Relaxed structures from a DFT study of an O vacancy near the interface of Hf0.5Zr0.5O2/SiO2 on Si(001)

They can include metastable forms and reference structures, such as a clean host or a free molecule. Learned potentials proposed many of the starting structures, and made any amorphous part.

A periodic cell (H4Hf17O129Si122Zr16, charge +1, net moment 1 μB), relaxed in HSE06:
288
Lattice="10.8885 0 0 0 10.8885 0 1.0861 -0.355 38.0228" pbc="T T T"
O 2.86 2.723 0.156
O 8.329 8.113 0.217
Si 4.036 3.847 0.303
Si 9.468 9.269 0.276
Si 1.6 1.727 0.43
Si 2.015 7.061 0.387
Si 4.113 9.395 0.441
Si 7.214 6.974 0.52
Si 7.517 1.804 0.59
Si 9.185 3.58 0.631
Si 2.837 0.058 1.637
Si 0.253 8.156 1.557
Si 8.493 0.023 1.727
Si 5.681 2.786 1.673
Si 3.036 5.467 1.728
Si 8.321 5.391 1.822
Si 5.644 8.201 1.761
Si 0.113 2.768 1.865
Si 4.281 1.386 2.997
Si 9.799 6.805 3.015
Si 1.538 9.54 3.017
Si 1.571 4.166 3.083
Si 4.351 6.809 3.141
Si 7.045 9.581 3.063
Si 9.794 1.301 3.205
Si 6.935 4.111 3.175
Si 5.643 0.039 4.401
Si 2.942 2.753 4.392
Si 2.925 8.199 4.4
Si 8.419 8.179 4.385
Si 0.269 -0.039 4.509
Si 8.363 2.717 4.452
Si 0.23 5.502 4.456
Si 5.657 5.479 4.548
Si 1.619 1.388 5.804
Si 6.996 1.377 5.799
Si 4.267 4.097 5.817
Si 9.746 4.106 5.788
Si 7.071 6.85 5.817
Si 1.582 6.86 5.8
Si 9.748 9.514 5.811
Si 4.297 9.555 5.778
Si 8.379 0.015 7.13
Si 0.23 2.748 7.146
Si 2.93 5.49 7.149
Si 2.967 0.036 7.175
Si 5.655 2.75 7.154
Si 8.408 5.468 7.177
Si 0.221 8.18 7.18
Si 5.678 8.206 7.151
Si 4.33 1.402 8.537
Si 9.734 1.382 8.493
Si 1.582 4.135 8.504
Si 7.02 4.102 8.518
Si 4.312 6.829 8.51
Si 1.585 9.551 8.519
Si 7.043 9.564 8.516
Si 9.756 6.831 8.552
Si 5.714 0.049 9.875
Si 11.074 0.008 9.852
Si 8.373 2.731 9.874
Si 2.971 2.805 9.856
Si 5.667 5.467 9.879
Si 11.124 5.473 9.889
Si 2.971 8.205 9.874
Si 8.383 8.204 9.898
Si 1.581 1.405 11.105
Si 9.729 4.112 11.204
Si 1.6 6.849 11.234
Si 7.003 6.842 11.242
Si 4.37 9.575 11.209
Si 7.047 1.374 11.3
Si 4.335 4.125 11.291
Si 9.72 9.57 11.289
Si 2.99 0.114 12.436
Si 11.098 2.695 12.47
Si 2.978 5.54 12.616
Si 8.383 5.489 12.568
Si 5.691 8.227 12.64
Si 11.137 8.22 12.595
Si 8.35 -0.004 12.73
Si 5.693 2.734 12.667
Si 1.576 4.065 13.767
Si 1.681 9.653 13.791
Si 9.763 6.855 13.934
Si 4.295 1.334 13.973
Si 9.808 1.372 13.96
Si 7.066 4.124 13.99
Si 4.246 6.974 14.038
Si 7.003 9.518 14.183
Si 10.964 5.23 15.079
Si 0.582 0.254 15.202
Si 2.675 2.555 15.152
Si 8.763 3.015 15.233
Si 5.891 5.786 15.177
Si 3.248 8.791 15.29
Si 5.087 10.41 15.288
Si 8.247 7.864 15.453
O 1.601 1.439 15.691
O 9.859 4.155 15.697
O 7.077 6.772 15.718
H 0.839 5.859 16.181
O 3.177 3.357 16.478
O 8.282 2.276 16.62
O 5.161 5.328 16.556
O 11.166 10.307 16.594
H 5.385 -0.04 16.683
O 2.401 8.661 16.748
O 8.869 8.036 17.011
Si 1.242 9.454 17.59
Si 2.862 3.515 18.049
O 6.811 3.872 17.99
Si 5.564 4.878 18.028
Si 8.075 2.88 18.101
O 10.181 5.965 18.117
O 1.353 4.163 18.222
Si 9.79 7.513 18.215
O 11.1 8.427 18.378
O 9.521 3.501 18.57
O 2.889 2.041 18.694
O 4.148 4.36 18.662
O 1.989 10.395 18.677
Si 10.756 4.564 18.755
O 6.292 6.135 18.825
O 7.526 1.798 19.147
Si 2.185 0.872 19.54
O 8.736 7.484 19.728
O 0.696 1.43 19.906
O 6.717 10.268 19.901
Si 7.336 6.286 20.024
O 9.242 0.327 20.296
Si 7.648 0.676 20.281
O 10.91 4.838 20.337
O 8.028 5.02 20.691
O 3.013 0.606 20.89
Si 10.462 1.105 20.989
O 6.537 7.113 21.143
Si 9.188 8.085 21.377
O 10.483 8.928 21.361
Hf 6.057 9.155 21.354
O 3.544 5.771 21.718
O 7.268 1.119 21.777
O 10.015 2.468 21.826
O 3.977 3.107 21.823
Zr 9.735 4.517 21.814
O 4.283 8.344 21.937
O 1.725 7.739 22.026
O 7.928 8.851 22.114
O 11.051 0.304 22.275
O 9.364 6.709 22.255
Si 3.181 7.22 22.341
Si 4.295 4.522 22.469
O 5.285 10.546 22.65
Hf 3.438 1.284 22.698
O 5.761 5.094 22.969
Zr 0.841 9.266 22.983
Zr 7.342 6.592 23.212
O 11.12 4.783 23.287
O 2.632 10.079 23.306
O 1.758 2.183 23.389
Hf 6.703 0.86 23.7
O 5.127 2.033 23.827
O 8.551 4.85 23.814
Hf 10.582 1.596 23.879
O 3.604 4.567 23.983
O 3.333 7.242 24.034
O 5.821 7.662 24.049
O 8.554 1.949 24.098
Zr 4.412 9.287 24.155
Hf 1.746 3.959 24.492
O 11.434 7.902 24.547
Zr 10.234 6.202 24.65
O 10.758 -0.148 24.755
O 8.531 7.424 24.764
O 6.249 10.156 24.94
Hf 5.046 5.928 24.965
O 3.724 0.456 25.185
Zr 7.65 3.527 25.166
O 11.048 2.929 25.374
O 5.728 4.048 25.62
O 1.184 5.603 25.56
O 6.72 1.64 25.73
Zr 4.615 2.24 25.943
O 2.709 3.003 26.047
Hf 2.108 7.369 25.984
O 3.672 8.802 26.027
O 6.595 6.277 26.433
O 3.715 6.043 26.489
O 9.635 5.992 26.533
O 8.633 9.725 26.538
Hf 8.23 7.569 26.796
Hf 10.525 10.461 26.789
O 1.233 9.103 26.885
Zr 6.834 10.626 26.858
O 1.469 0.746 26.972
O 8.008 3.742 27.043
Zr 3.04 10.471 26.968
O 9.94 1.458 27.209
Hf 0.938 2.652 27.341
O 4.814 0.718 27.439
O 6.515 8.775 27.652
Zr 6.484 4.921 27.945
O 5.062 3.343 28.064
O 1.884 6.915 28.067
O 9.941 7.858 28.056
O 7.355 1.044 28.337
O 10.398 3.936 28.269
O 2.293 3.758 28.427
Hf 8.881 2.494 28.534
Zr 3.255 5.538 28.525
O 7.983 6.148 28.614
Hf 9.919 5.866 28.806
O 5.154 6.311 28.913
O 2.755 9.687 28.938
O 10.598 10.314 28.909
Zr 11.663 8.519 29.029
Zr 5.655 1.777 29.282
O 0.924 1.863 29.433
O 7.251 3.425 29.515
Hf 5.754 8.286 29.477
O 5.415 10.425 29.762
O 3.745 1.489 29.939
O 11.053 6.922 30.16
Hf 2.373 2.95 30.32
O 9.286 1.885 30.396
O 2.961 5.064 30.435
O 7.344 8.164 30.482
Hf 3.591 10.338 30.588
Zr 10.876 0.461 30.666
O 9.518 4.666 30.813
O 4.379 8.438 30.955
O 11.761 9.349 30.953
O 5.813 2.513 31.335
Zr 7.889 3.254 31.525
O 1.963 0.853 31.671
O 1.041 3.703 31.706
Si 10.56 4.503 32.027
Si 7.699 8.396 32.04
O 3.474 3.354 32.18
O 7.063 4.95 32.194
Hf 11.15 7.859 32.234
O 2.389 7.206 32.337
O 9.164 7.841 32.275
O 9.87 0.089 32.362
O 7.464 9.947 32.395
Si 4.815 2.588 32.621
Zr 2.503 5.184 32.561
O 7.792 1.692 32.707
O 11.217 5.815 32.685
O 3.204 9.835 32.75
O 6.495 7.603 32.878
Si 8.4 0.237 33.02
O 4.261 1.101 32.981
Hf 4.052 7.951 33.048
Si 2.749 0.47 33.073
O 4.728 5.958 33.061
O 9.77 3.597 33.152
Si 6.372 5.953 33.223
O 5.427 3.307 33.946
O 11.175 8.706 34.016
O 1.925 0.778 34.389
O 2.427 5.237 34.505
O 8.252 0.067 34.638
O 7.184 5.845 34.625
Si 9.992 3.437 34.817
O 3.402 7.645 34.894
O 11.515 2.877 35.158
O 8.798 2.5 35.32
O 9.258 7.46 35.339
O 3.486 2.528 35.417
O 9.631 4.906 35.371
Si 1.959 1.942 35.536
Si 5.111 2.789 35.48
Si 2.441 6.486 35.54
Si 10.745 8.144 35.462
O 6.207 1.572 35.61
Si 8.489 6.057 35.587
Si 7.817 1.246 35.657
O 11.822 6.997 35.821
O 5.438 3.796 36.716
O 10.803 9.227 36.695
O 1.879 1.257 36.998
O 2.882 5.926 36.994
O 7.883 5.996 37.086
O 8.17 0.812 37.158
H 10.738 3.64 37.315
H 5.846 9.614 37.253
O 4.117 7.909 37.983

A periodic cell (H4Hf17O129Si122Zr16), relaxed in HSE06:
288
Lattice="10.8885 0 0 0 10.8885 0 1.0861 -0.355 38.0228" pbc="T T T"
O 2.852 2.717 0.169
O 8.317 8.108 0.231
Si 4.029 3.84 0.304
Si 9.46 9.26 0.283
Si 1.593 1.718 0.429
Si 2.003 7.046 0.391
Si 4.101 9.384 0.444
Si 7.203 6.964 0.515
Si 7.505 1.792 0.59
Si 9.171 3.567 0.634
Si 2.821 0.046 1.635
Si 0.238 8.137 1.559
Si 8.476 0.008 1.728
Si 5.666 2.77 1.672
Si 3.021 5.452 1.73
Si 8.302 5.377 1.82
Si 5.629 8.183 1.758
Si 0.097 2.75 1.863
Si 4.263 1.372 2.995
Si 9.779 6.787 3.013
Si 1.521 9.524 3.013
Si 1.552 4.149 3.078
Si 4.334 6.792 3.14
Si 7.026 9.564 3.06
Si 9.776 1.285 3.204
Si 6.916 4.095 3.174
Si 5.619 0.017 4.394
Si 2.916 2.732 4.387
Si 8.34 2.696 4.447
Si 0.205 5.478 4.45
Si 2.903 8.18 4.393
Si 8.394 8.158 4.38
Si 5.632 5.457 4.548
Si 0.245 10.827 4.504
Si 1.593 1.365 5.796
Si 6.969 1.355 5.789
Si 4.235 4.073 5.813
Si 9.72 4.082 5.781
Si 1.557 6.837 5.788
Si 7.045 6.829 5.814
Si 4.273 9.533 5.771
Si 9.722 9.491 5.805
Si 8.348 -0.01 7.12
Si 5.621 2.719 7.143
Si 11.086 2.719 7.138
Si 2.894 5.466 7.143
Si 5.646 8.182 7.144
Si 2.936 0.008 7.163
Si 8.378 5.439 7.168
Si 11.08 8.149 7.168
Si 4.298 1.368 8.528
Si 9.697 1.356 8.483
Si 1.542 4.109 8.495
Si 6.979 4.075 8.5
Si 4.278 6.803 8.5
Si 9.729 6.799 8.54
Si 1.554 9.52 8.502
Si 7.012 9.539 8.508
Si 11.036 -0.032 9.828
Si 2.937 2.779 9.834
Si 5.677 0.015 9.873
Si 8.322 2.702 9.856
Si 5.63 5.436 9.866
Si 11.077 5.434 9.889
Si 2.933 8.175 9.862
Si 8.348 8.165 9.878
Si 1.54 1.376 11.063
Si 9.651 4.085 11.2
Si 1.565 6.812 11.219
Si 6.971 6.806 11.227
Si 4.34 9.525 11.204
Si 7.001 1.355 11.293
Si 4.297 4.094 11.274
Si 9.682 9.528 11.263
Si 2.955 0.092 12.388
Si 11.027 2.646 12.415
Si 2.945 5.503 12.602
Si 8.312 5.459 12.595
Si 5.663 8.162 12.639
Si 11.082 8.163 12.572
Si 8.301 -0.051 12.69
Si 5.652 2.725 12.67
Si 1.491 4.034 13.686
Si 1.654 9.605 13.707
Si 4.247 1.312 13.94
Si 9.754 1.319 13.912
Si 9.709 6.819 13.948
Si 6.98 4.118 14.053
Si 4.24 6.889 14.056
Si 6.977 9.473 14.155
Si 0.534 0.174 15.119
Si 2.572 2.52 15.056
Si 10.909 5.168 15.066
Si 8.7 2.955 15.191
Si 3.253 8.75 15.174
Si 5.059 10.384 15.226
Si 5.825 5.758 15.372
Si 8.216 7.854 15.482
O 1.529 1.38 15.59
O 9.818 4.069 15.662
O 7.038 6.77 15.761
H 0.811 5.771 16.161
O 2.95 3.389 16.378
O 8.16 2.185 16.527
O 11.154 10.199 16.489
H 5.328 -0.094 16.634
O 2.443 8.594 16.62
O 5.138 5.447 16.819
O 8.854 8.107 16.984
Si 1.246 9.322 17.455
Si 2.526 3.394 17.939
O 6.436 3.524 17.899
Si 7.832 2.716 18.018
O 9.98 5.93 18.001
O 1.018 4.004 18.139
Si 5.282 4.615 18.192
Si 9.754 7.519 18.212
O 11.202 8.23 18.186
O 2.615 1.882 18.467
O 9.174 3.5 18.512
O 3.776 4.179 18.626
O 1.938 10.241 18.579
Si 10.443 4.522 18.673
O 7.467 1.509 18.997
Si 2.039 0.727 19.413
O 5.857 5.421 19.469
O 9.045 7.782 19.674
O 11.443 1.244 19.84
O 6.674 10.093 19.989
Si 7.546 0.552 20.28
O 10.602 4.785 20.251
O 9.138 0.242 20.475
O 2.934 0.489 20.722
Si 10.413 1.033 21.038
Si 6.21 5.157 21.043
O 7.667 4.486 21.338
Si 9.223 8.02 21.275
Hf 6.02 8.807 21.316
O 6.392 6.713 21.547
O 3.577 3.009 21.635
O 7.097 1.227 21.67
O 3.259 5.729 21.7
O 10.395 8.967 21.681
O 10.05 2.428 21.851
Zr 9.649 4.476 21.887
O 4.184 8.228 21.94
Si 4.183 4.415 22.085
O 9.326 6.604 22.119
O 7.877 8.605 22.07
O 1.612 7.728 22.188
O 11.127 0.331 22.32
Si 3.06 7.165 22.407
Hf 3.248 1.205 22.521
O 5.51 10.242 22.62
Zr 0.808 9.301 23.137
O 11.256 4.791 23.234
O 2.692 10.084 23.261
O 1.737 2.138 23.423
Zr 7.561 6.667 23.383
Hf 6.68 0.828 23.576
O 4.963 1.842 23.625
O 3.858 4.486 23.775
Hf 10.562 1.645 23.901
O 6.451 5.012 23.851
O 8.521 2.013 24.038
O 8.846 4.931 24.02
O 3.354 7.167 24.086
O 5.868 7.608 24.125
Zr 4.444 9.255 24.166
Hf 1.876 3.982 24.355
O 11.52 7.916 24.71
O 10.783 -0.123 24.778
Zr 10.409 6.14 24.753
O 8.728 7.517 24.824
Hf 5.026 5.903 25.021
O 6.254 10.173 24.961
Zr 7.528 3.63 25.076
O 3.729 0.299 25.233
O 11.123 3.005 25.325
O 6.642 1.694 25.555
O 1.335 5.55 25.556
Zr 4.558 2.156 25.723
O 2.751 3.03 25.969
O 5.598 4.011 25.971
Hf 2.171 7.367 26.092
O 3.728 8.761 26.09
O 6.707 6.282 26.35
O 3.744 6.009 26.549
O 9.785 6.048 26.632
O 8.678 9.802 26.556
Zr 6.88 -0.214 26.823
Hf 8.313 7.615 26.836
Hf 10.588 10.494 26.822
O 1.532 0.791 26.992
O 8.007 3.773 26.971
O 1.304 9.148 26.959
Zr 3.081 10.469 27.025
O 9.992 1.5 27.167
Hf 0.975 2.712 27.273
O 4.778 0.936 27.422
O 6.588 8.832 27.638
Zr 6.515 4.952 27.936
O 1.933 6.912 28.128
O 9.974 7.937 28.107
O 7.315 1.174 28.246
O 10.418 3.962 28.259
O 2.282 3.784 28.415
Hf 8.905 2.545 28.473
O 4.937 3.717 28.541
Zr 3.382 5.501 28.579
O 8.032 6.2 28.591
Hf 9.968 5.896 28.814
O 5.22 6.447 28.894
O 10.644 10.357 28.923
O 2.794 9.699 29.011
Zr 11.716 8.54 29.07
Zr 5.632 1.928 29.254
O 0.935 1.896 29.45
O 7.317 3.492 29.484
Hf 5.814 8.356 29.472
O 5.442 10.472 29.698
O 3.77 1.519 29.967
O 11.075 6.948 30.197
Hf 2.387 2.976 30.301
O 9.275 1.894 30.352
O 2.93 5.107 30.464
O 7.408 8.206 30.48
Hf 3.668 10.382 30.616
Zr 10.898 0.501 30.662
O 9.562 4.673 30.829
O 4.479 8.499 31.004
O 11.753 9.374 30.984
O 5.86 2.53 31.334
Zr 7.932 3.267 31.493
O 1.988 0.865 31.679
O 1.074 3.701 31.737
Si 10.597 4.511 32.046
Si 7.734 8.424 32.043
O 3.516 3.386 32.165
O 7.098 4.961 32.185
Hf 11.173 7.874 32.241
O 2.422 7.228 32.346
O 9.19 7.863 32.31
O 9.897 0.139 32.377
O 7.491 9.975 32.4
Si 4.848 2.61 32.607
Zr 2.529 5.198 32.562
O 7.82 1.728 32.719
O 11.25 5.825 32.705
O 3.234 9.852 32.78
O 6.535 7.619 32.877
Si 8.425 0.271 33.018
O 4.283 1.124 32.97
Si 2.768 0.487 33.074
O 4.763 5.976 33.06
Hf 4.084 7.969 33.051
O 9.799 3.608 33.168
Si 6.408 5.969 33.206
O 5.443 3.32 33.948
O 11.202 8.723 34.033
O 1.945 0.794 34.392
O 2.457 5.244 34.515
O 8.269 0.085 34.638
O 7.212 5.852 34.617
Si 10.008 3.447 34.825
O 3.438 7.651 34.913
O 11.53 2.889 35.177
O 8.816 2.514 35.345
O 3.5 2.535 35.43
O 9.653 4.914 35.389
O 9.282 7.465 35.355
Si 1.972 1.952 35.537
Si 5.123 2.799 35.475
Si 2.469 6.494 35.542
Si 10.77 8.15 35.467
O 6.219 1.585 35.615
Si 8.508 6.064 35.583
Si 7.829 1.259 35.655
O 11.851 7.01 35.837
O 5.44 3.797 36.725
O 10.808 9.227 36.712
O 1.882 1.255 36.996
O 2.891 5.913 36.999
O 7.882 5.997 37.078
O 8.167 0.806 37.157
H 10.728 3.628 37.321
H 5.836 9.598 37.256
O 4.098 7.903 37.999
